r2SCAN with semicore states gives a Zn atom (bonded to 4 O at 1.89 to 2.06 Å) in amorphous InGaZnO4 (cooled at 3 K/ps) (defect-free, quenched sample 1) (remark: such values missed their lab check; a learned potential made the glass) a ⁶⁷Zn quadrupolar coupling constant C_Q of -24.3 MHz.